Computed values

We ran PET-OMAD-S (machine-learned potential) on Zr4AuGaN2 in P-6m2 and found that its shear modulus (Hill average) is 68.37 GPa, its Young's modulus (Hill average) is 177.7 GPa, its elastic constant C11 is 233.4 GPa, its elastic constant C12 is 95.21 GPa, its elastic constant C13 is 108.6 GPa and its elastic constant C33 is 236.6 GPa.
We ran HSE06 on Ti3Rh4Au in R-3m (remark: doubtful: it includes the strain energy of another functional's geometry) and found that its formation energy is -0.89 eV per atom.
When a (100) slab of CaPt2GeSi in P4/nmm (6.4 Å film) is calculated with HSE06, the work function is 4.12 eV.
We ran PBEsol on Sr2YS3 in P-3m1 and found that its lowest optical phonon at the zone centre (negative if imaginary) is 102.8 cm⁻¹.
When a (11-20) slab of CsICl6 in R-3m (20.0 Å film) is calculated with LDA, the electron affinity is 5.74 eV.
When Zr2Ge in I4/mcm is calculated with HSE06 (remark: doubtful: it includes the strain energy of another functional's geometry), the formation energy is -0.84 eV per atom.
When a (100) film of Fe2CoPdNi2 (about 11 Å thick (on the ordered crystal's own axes), with Au for the outermost Ni) is calculated with HSE12s, the work function is 4.06 eV.
We ran PBEsol on a (010) slab of Na2TiNi2S4 in C2/m (5.2 Å film) and found that its mean distance to the nearest neighbour is 2.304 Å, its distance between the film's outermost nuclei is 4.296 Å and its shortest distance between two atoms is 2.088 Å.
When a neutral Ga antisite on the Te site in a sheet of HgGaTeI (36-atom cell) is calculated with HSE03 (remark: doubtful), the electron affinity is 4.91 eV.
We ran PET-OMat-S (machine-learned potential) on PtAg2Cu3 in R3m and found that its formation energy is 0.04 eV per atom.
When MgMo2Rh3 in P4/mmm is calculated with r2SCAN, the lattice constant a is 2.800 Å, the lattice constant c is 11.19 Å, the density is 9.931 g/cm³, the mean distance to the nearest neighbour is 2.697 Å and the mean distance from Rh to its 12 nearest neighbours is 2.747 Å.
When a (110) slab of Mn2Fe3Co2 in C2/m (11.4 Å film) is calculated with HSE06, the theoretical band gap is 0.00 eV.